Calculated properties

crystal	symmetry	functional	electron effective mass [m_e]
tetragonal Lu2MoO6	I41/acd, #142	r2SCAN meta-GGA	5.50
tetragonal SrCaMnO4	I4mm, #107	r²SCAN+U	0.43
rhombohedral Li2HgZnF6	R3, #146	r2SCAN meta-GGA	0.56
orthorhombic YMoO3	Pnma, #62	r²SCAN+U	1.20
Na2Li6PtO6	R-3	r2SCAN meta-GGA	3.20
benitoite-type TlGe3TaO9	-	r2SCAN meta-GGA	1.20
tetragonal Rb4CdV5O15Cl	P4, #75	r2SCAN meta-GGA	16.00
rhombohedral YOF	-	r2SCAN meta-GGA	1.40
C14H13NO7	P21	r²SCAN+rVV10	12.00
triclinic Ba2PbAmO6	P-1, #2	r2SCAN meta-GGA	0.65
monoclinic Cs2CePmS4	P2/m, #10	r²SCAN+rVV10	0.60
monoclinic C15H14O6	P21, #4	r²SCAN+rVV10	9.30
triclinic Ca2U2O7	P-1, #2	r²SCAN+U	2.50
triclinic NH4ZnBr3	P1, #1	r²SCAN+rVV10	0.40
monoclinic Cu2MnGeTe2S2	C2, #5	r2SCAN meta-GGA	0.33
monoclinic PuSnBr6	C2/m, #12	r²SCAN+rVV10	13.00
monoclinic Ca3P4O13	C2/c, #15	r2SCAN meta-GGA	0.53
monoclinic BaAg2NiF6	P21/c, #14	r²SCAN+U	0.51
rhombohedral PdSiF6	R-3, #148	r2SCAN meta-GGA	16.00
monoclinic LiTlSnTe2	C2/m, #12	r²SCAN+rVV10	0.25
TaFeAs	F-43m	r2SCAN meta-GGA	0.35
rhombohedral CdGa4As4S	R3m, #160	r2SCAN meta-GGA	0.07
trigonal Cs2Gd2SeS3	P3m1, #156	r²SCAN+rVV10	0.57
SrTcO3	Pm-3m	r2SCAN meta-GGA	1.40